DFT-r2SCAN gives Y3Au2Zn4 in C2/m, monoclinic a wavelength (dip in reflectance) of 410 nm and a reflectance (dip in reflectance) of 31 %.
DFT-r2SCAN gives CrMn2B4 in Immm, orthorhombic a net moment of 0.5 μB/atom.